HgCdSe2 (mercury cadmium selenide) (Cm, no. 8) was studied in r2SCAN+rVV10, where its ∂E_g/∂p equals 31.7 meV/GPa, its calculated hydrostatic deformation potential of the gap (dE_g/dlnV) equals -1.70 eV, its calculated change in the smallest direct energy gap per unit volumetric strain equals -1.70 eV and its bulk modulus equals 53.7 GPa.
Within r2SCAN+rVV10, C15H19ClO3 (P-1) is found to have a ∂E_g/∂p of -57.5 meV/GPa, a calculated hydrostatic deformation potential of the gap (dE_g/dlnV) of 0.53 eV, a calculated change in the smallest direct energy gap per unit volumetric strain of 0.50 eV and a bulk modulus of 9.2 GPa.
C30H30Er2N2O16 (P-1) was studied in r2SCAN+rVV10 (remark: 4f levels left out), where its ∂E_g/∂p equals -122 meV/GPa, its calculated hydrostatic deformation potential of the gap (dE_g/dlnV) equals 2.27 eV, its calculated change in the smallest direct energy gap per unit volumetric strain equals 1.95 eV and its bulk modulus equals 18.6 GPa.
Within r2SCAN+rVV10, monoclinic TlGaS2 (C2/c) is found to have a ∂E_g/∂p of -88.3 meV/GPa, a calculated hydrostatic deformation potential of the gap (dE_g/dlnV) of 3.50 eV, a calculated change in the smallest direct energy gap per unit volumetric strain of 3.41 eV and a bulk modulus of 39.6 GPa.
Within r2SCAN, EuF2 (Fm-3m) is found to have a ∂E_g/∂p of 4.7 meV/GPa, a calculated hydrostatic deformation potential of the gap (dE_g/dlnV) of -0.36 eV, a calculated change in the smallest direct energy gap per unit volumetric strain of -0.51 eV, a d ln M/d ln V of 0.01 and a bulk modulus of 76.8 GPa. As measured, EuF2 (Fm-3m) has a bulk modulus of 64.4 GPa (fluorite, single crystal, 300 K, adiabatic, from single-crystal constants, ultrasonic pulse).
Within r2SCAN, SrHAsO4·H2O (Pbca) is found to have a ∂E_g/∂p of 44.5 meV/GPa, a calculated hydrostatic deformation potential of the gap (dE_g/dlnV) of -2.47 eV, a calculated change in the smallest direct energy gap per unit volumetric strain of -2.52 eV and a bulk modulus of 55.4 GPa.
InI2 (indium iodide) (Pnna, no. 52) was studied in r2SCAN+rVV10, where its ∂E_g/∂p equals -328 meV/GPa, its calculated hydrostatic deformation potential of the gap (dE_g/dlnV) equals 4.53 eV, its calculated change in the smallest direct energy gap per unit volumetric strain equals 4.62 eV and its bulk modulus equals 13.8 GPa.
BaSnS2 (barium tin sulfide) (Pm, no. 6) was studied in r2SCAN+rVV10, where its ∂E_g/∂p equals -10.2 meV/GPa, its calculated hydrostatic deformation potential of the gap (dE_g/dlnV) equals 0.42 eV, its calculated change in the smallest direct energy gap per unit volumetric strain equals 0.40 eV and its bulk modulus equals 41.8 GPa.
Within r2SCAN, CuPF7 (Imma, no. 74) is found to have a ∂E_g/∂p of -13.8 meV/GPa, a calculated hydrostatic deformation potential of the gap (dE_g/dlnV) of 0.15 eV, a calculated change in the smallest direct energy gap per unit volumetric strain of 0.21 eV, a d ln M/d ln V of -0.02 and a bulk modulus of 10.7 GPa.
CuCd2P2O8 (P-1, no. 2) was studied in r2SCAN, where its ∂E_g/∂p equals 8.5 meV/GPa, its calculated hydrostatic deformation potential of the gap (dE_g/dlnV) equals -0.65 eV, its calculated change in the smallest direct energy gap per unit volumetric strain equals -0.88 eV, its d ln M/d ln V equals 0.07 and its bulk modulus equals 76.6 GPa.
Within r2SCAN+rVV10, Ca6Sb3P (P21/c, no. 14) is found to have a ∂E_g/∂p of -32.2 meV/GPa, a calculated hydrostatic deformation potential of the gap (dE_g/dlnV) of 1.16 eV, a calculated change in the smallest direct energy gap per unit volumetric strain of 1.16 eV and a bulk modulus of 36.1 GPa.
Within r2SCAN+U, KCr(SO4)2 (P-3) is found to have a ∂E_g/∂p of 30.1 meV/GPa, a calculated hydrostatic deformation potential of the gap (dE_g/dlnV) of -0.81 eV, a calculated change in the smallest direct energy gap per unit volumetric strain of -0.86 eV, a d ln M/d ln V of 0.01 and a bulk modulus of 26.8 GPa.